First-principles data

Compound & Space group & Case & Method & Remark & Result \\
\hline
wurtzite-stannite copper cadmium germanium sulfide & No. 31 & magnesium incorporated on the copper sublattice (Mg_Cu) & r2SCAN with HSE06 band edges & - & transition level above valence band (+1/0) 1.65 eV; transition level below conduction band (+1/0) 0.02 eV \\
hafnium zirconate (HfZrO₄) & No. 7 & magnesium–scandium complex (Mg_Hf–Sc_Hf), an ordered alloy & HSE06 & the host may rearrange around Mg_Hf(0) & binding energy (positive if they attract) (Mg_Hf(0) + Sc_Hf(-1) → Mg_Hf–Sc_Hf(-1)) 0.97 eV \\
perovskite calcium metastannate & - & (100) surface plane, terminated by 2 O, with Ca beneath & r2SCAN & - & filled surface states above valence top 0.75 eV; empty surface states below conduction bottom 0.27 eV; tensile surface stress averaged over directions 0.5 N/m \\
Ba₂ZnN₂ & No. 139 & carbon incorporated on the nitrogen sublattice (C_N) & r2SCAN with HSE06 band edges & - & emission width at 300 K (hole capture at charge -1) 0.36 eV \\
Cu2InAlSe4 & I-4 & (110) surface, ending in Se over CuAl, from the bulk band edges & HSE06 & - & ionization energy 5.89 eV \\
RbSb2(PO4)(SO4)2 & P-1 & (010) surface, ending in half a plane of O over half a plane of O and OS & r2SCAN & - & surface energy 0.18 J/m² \\
BaCa(CO3)2 & P321 & (0001) surface, ending in half a plane of Ca over CO3 & r2SCAN & - & surface energy 0.75 J/m² \\
dimagnesium titanate (Mg₂TiO₄) & No. 91 & - & r2SCAN & - & volume 10.7 Å³ per atom \\
Ga₄GeSb₂Te & No. 121 & gallium-site vacancy (V_Ga), in the growth that favours it most & r2SCAN+rVV10 with HSE06 band edges & - & formation energy with Fermi level at valence band top (charge +1) 2.68 eV; formation energy with Fermi level at valence band top (charge 0) 2.65 eV; formation energy with Fermi level at valence band top (charge -2) 2.92 eV; formation energy with Fermi level at valence band top (charge -3) 3.53 eV \\
MgHg4Te5 & I-4m2 & (001) surface, ending in half a plane of Hg over Te, Hg, Te and Mg, from the bulk band edges & HSE06 & - & ionization energy 5.17 eV \\
L12 titanium trialuminide & - & Au at infinite dilution & r2SCAN & it replaces Al; with a chemical potential of -0.22 eV for the replaced atom & heat of solution from its element -1.20 eV \\
wurtzite GaN & P63mc & Al on Ga's site next to In on Ga's site & r2SCAN & - & binding energy (positive if they attract) (Al_Ga(0) + In_Ga(0) → Al_Ga–In_Ga(0)) 0.03 eV \\
CaGa₂P₂ & No. 194 & nitrogen incorporated on the phosphorus sublattice (N_P) & r2SCAN with HSE06 band edges & - & transition level above valence band (0/-1) 0.72 eV; transition level below conduction band (0/-1) 0.04 eV \\
BaW₂TeO₉ & No. 4 & (001) surface plane, O-terminated, with Te beneath & r2SCAN & - & filled surface states above valence top 0.17 eV; tensile surface stress averaged over directions 0.6 N/m \\
SrGa₂Si₂O₈ & No. 14 & (102) surface plane, GaO₂-terminated, with Ga beneath, from the bulk band edges & r2SCAN & - & electron affinity 2.88 eV \\
high-temperature clinoenstatite (magnesium metasilicate) & No. 15 & lithium incorporated on the magnesium sublattice (Li_Mg), site 4e at 0 0.74 0.25, in the growth that favours it most & r2SCAN with HSE06 band edges & further charges may be stable & formation energy with Fermi level at valence band top (charge 0) 1.20 eV; formation energy with Fermi level at valence band top (charge -1) 3.18 eV \\
Ag₂GeS₃ & No. 36 & sulfur-on-germanium antisite (S_Ge) & r2SCAN with HSE06 band edges & further charges may be stable & emission width at 300 K (hole capture at charge -1) 0.26 eV \\
Y2ZnS4 & Pnma & (100) surface, ending in Y over 2 S & r2SCAN & - & outer atoms move out from slab middle (Y) -1.51 Å \\
C₁₄H₁₀N₆S₄Zn & No. 18 & hydrogen-site vacancy (V_H) & HSE06 & - & transition level above valence band (+1/0) 0.98 eV; transition level below conduction band (+1/0) 1.65 eV; transition level above valence band (0/-1) 1.12 eV; transition level below conduction band (0/-1) 1.51 eV \\
NaPrTe₂ & No. 227 & (100) surface plane, NaPrTe₂-terminated, with NaPrTe₂ beneath, from the bulk band edges & r2SCAN+rVV10 & 4f levels left out & ionization energy 5.00 eV \\
NaAg₂ & No. 227 & (111) surface plane, terminated by half a layer of Ag, with Na beneath & r2SCAN & - & outer atoms move out from slab middle (Ag) -0.05 Å \\
YAl7N8 & Cm & Mg on Al's site, site 2a at 0.1 0 0.67 & r2SCAN with HSE06 band edges & further charges may be stable & unpaired electrons (charge 0) 1; unpaired electrons (charge -1) 0.00 \\
Ta₃O₆N & No. 8 & nitrogen-site vacancy (V_N), site 2a at 0.94 0 0.79 & r2SCAN with HSE06 band edges & further charges may be stable; By its imaginary polar vibration the perfect crystal would distort at 0 K, and these numbers are for the undistorted form & zero phonon line (hole capture at charge +2) 2.49 eV; relaxation energy (hole capture at charge +2) 1.10 eV; mean phonon energy (hole capture at charge +2) 54 meV; lower bound on the Huang Rhys factor (hole capture at charge +2) 20.4; classical barrier to nonradiative capture (hole capture at charge +2) 0.44 eV; emission peak if radiative (hole capture at charge +2) 1.40 eV \\
MgCo₆AsP₃ & No. 38 & (122) surface plane, CoP-terminated, with 3 Co beneath and, on the other side, P-terminated, with AsP beneath & r2SCAN & - & mean surface energy 1.51 J/m²; mean tensile surface stress averaged over directions 2.0 N/m \\